DFT results

- BePtPd in P4/mmm, element: Pd: r²SCAN avg. screening shift (Pd 3d5/2) 0.44 eV
- BiPdTh in F-43m, element: Pd: r²SCAN avg. screening shift (Pd 3d5/2) 0.77 eV